At the HSE06 level, the Pd5Te(010) surface [C2/m] (t_film = 4.0 Å) shows a work function of 4.67 eV. According to HSE06, substitutional Se on the As site (site 6 of 6) in GaAlBAs3 [Pm] (substituted fraction x = 1/24) has a substitution energy of 1.16 eV. At the Stillinger-Weber (force field) level, HgZnSSe [Pm] shows a bulk modulus of 70 GPa. According to LAK, ScCuGa [Pnma] has a density of states within about 0.4 eV of the Fermi level of 0.471 states/eV per atom. At the PET-MAD-S 1.6 (machine-learned potential) level, Ti2Pt2In [P4/mbm] shows an elastic constant C44 of 65.15 GPa, a Poisson's ratio (Hill average) of 0.343, a longitudinal speed of sound in a polycrystal of 4.300 km/s, a transverse speed of sound in a polycrystal of 2.103 km/s and an elastic Debye temperature of 272.6 K. At the PET-OMAD-S (machine-learned potential) level, a neutral vacancy on the Nb sublattice (site 4 of 4) in Nb4VC2N3 [P3m1] (40-atom supercell, referenced to the pure elements) shows a formation energy of 4.72 eV. According to HSE06, the Sc4ZrAg5(110) surface [P4/mmm] (t_film = 9.5 Å) has a calculated band gap of 0.00 eV. According to PBEsol, ordered AlAs0.25Sb0.75 [P3m1] has a shear modulus (Hill average) of 29.75 GPa, a Young's modulus (Hill average) of 76.00 GPa, an elastic constant C11 of 100.1 GPa, an elastic constant C12 of 38.64 GPa and an elastic constant C13 of 29.14 GPa. According to r²SCAN-L, I substituting for S (site 4 of 7) in CdZn6S7 [R3m] (1 in 21) (remark: doubtful: it includes the strain energy of another functional's geometry) has a substitution energy of 2.63 eV. According to vdW-DF3-opt2, the CdZn2S3(100) surface [Imm2] (t_film = 9.7 Å) has an ionization energy of 6.15 eV. At the HISS level, the (11-20) surface of MgLuAlO4 [R3m] (5.0 Å film) shows an electron affinity of 1.53 eV. According to PBEsol, BaCaCo5Ge4 [Cm] has a volume of 17.0 Å³ per atom. According to HSE12, the barium nickel trioxide(11-20) surface [P6_3mc] (t_film = 11.2 Å) has a calculated band gap of 3.12 eV. According to PBEsol+DMFT, the (110) surface of MnIr4 [I4/m] (12.7 Å film) (remark: not the ground state) has a largest lasting moment of a d shell in the paramagnet of 3.297 μB and a largest instantaneous moment of a d shell of 3.531 μB. According to PET-OMAD-S (machine-learned potential), a neutral vacancy on the Sn sublattice in Zr6RuSn2 [P-62m] (27-atom supercell, referenced to the pure elements) has a formation energy of 3.46 eV. According to LDA, the neutral H interstitial in HfZrO2Se2 [Pmm2] (24-atom supercell, referenced to the pure elements) (remark: doubtful: it includes the strain energy of another functional's geometry) has a formation energy of -0.59 eV.